With DD-r2SCAN, we obtain for the Al–Se complex (Al_Si–Se_Si) in silicon-I (spin magnetic moments of 0 and 1 μB in charge states +1 and 0, respectively) (remark: such values missed their lab check) an emission width at 0 K (electron capture at charge +1) of 0.07 eV and an emission width at 0 K (hole capture at charge 0) of 0.08 eV.

With DD-r2SCAN, we obtain for the C–Cu complex (C_O–Cu_i) in low quartz (silicon dioxide) (net magnetization 1 μB (q = -2), 0 μB (q = -3), metastable geometry for q = -3) (remark: one charge is never the lowest (negative U); an unsure charge correction; such values missed their lab check) an emission width at 0 K (hole capture at charge -3) of 0.59 eV.